Computed values

Task: estimate the GGA-PBEsol result for a neutral Al-on-B antisite defect in AlB4N5 (I-4) (supercell size: 30 atoms, reference: pure elements).
Answer: defect formation energy 1.42 eV